Q: What does r²SCAN+rVV10 give for an m-HfO₂ (-111) slab in vacuum (P21/c, 5 cation layers) (under -3% biaxial strain, clean surfaces) (remark: not checked against measurements)?
A: The bulk stress σxx at the same strain (x along the 6.49 Å in-plane cell edge, tension positive) is -14.52 GPa, the tension-positive in-plane stress of the strain-matched bulk at right angles to the 6.49 Å cell edge is -16.70 GPa, the in-plane shear stress along the 6.49 Å cell axis (absolute value, bulk reference at the same strain) is 1.98 GPa, the surface stress along the 6.49 Å cell edge (tensile positive) is 3.73 N/m, the surface stress perpendicular to the 6.49 Å cell edge (tensile positive) is 5.55 N/m and the shear surface stress along the 6.49 Å cell edge (absolute value) is 1.02 N/m.